Compound, Case, Theory, Remark, "log10 of net reaction events per site per second at 150 °C, disregarding competing reactions", "log10 of net reaction events per site per second at 250 °C, disregarding competing reactions", "log10 of net reaction events per site per second at 350 °C, disregarding competing reactions"
amorphous HfO2 with 6.7 OH per nm², "reaction HfCl4 → HfCl3* + Cl* at a full inhibitor layer of acetic acid (bound by AcOH + OH* → C2H3O2* + H2O; 6.7 per nm²), 1.19 nm² cell, gas at 10 Pa", transition-state theory on r2SCAN+rVV10, "not checked against measurements; from a constrained structure, not a true saddle; one patch of a glass that a learned potential made; other bonds change too; the final products' energy is unknown; with estimated vibrations", -37.0, -28.0, -23.6
pristine Ru(0001), "reaction Ru(EtCp)(NC4H4) → C11H12NRu* + H* (by C-H scission; Ru(EtCp)(NC4H4) = (ethylcyclopentadienyl)(pyrrolyl)ruthenium) at a full inhibitor layer of acetic acid (bound by AcOH → C2H3O2* + ½ H2; 7.6 per nm²), less one molecule per cell,, surface cell area 1.57 nm², p = 10 Pa", transition-state theory on r2SCAN+rVV10, not checked against measurements; assumes that the H is carried off; the top may be a constrained point on the way into the layer; with estimated vibrations, -12.5, -10.4, -8.9